Computed values

crystal, symmetry, theory, volume [Å³/atom]
CdHg5S3Se3, Cm, PET-OMAD-S (machine-learned potential), 26.9
Ba2HfSe4, P2_1/m, HSE06, 33.8